DFT results

1. WReO6 [P4/mmm]: PBEsol computed band gap 0.00 eV
2. YInN₂ [I4₁/amd], (001)-oriented surface, 9.3-Å-thick slab: LAK (remark: doubtful: it includes the strain energy of another functional's geometry) surface energy 0.95 J/m²
3. vacancy-ordered double perovskite rubidium hexachlorotellurate [Fm3̄m]: PBE lattice constant a 10.48 Å, density 2.948 g/cm³, mean distance to the nearest neighbour 2.815 Å, shortest distance between two atoms 2.560 Å [measured: a = 10.233 Å (K2PtCl6 type, single crystal, Weissenberg and precession X-ray), density = 3.16 g/cm³ (K2PtCl6 type, 298 K, under carbon tetrachloride, pycnometry)]
4. AlBN₂ [Cm], (010)-oriented surface, 5.3-Å-thick slab: PBEsol electron affinity 3.15 eV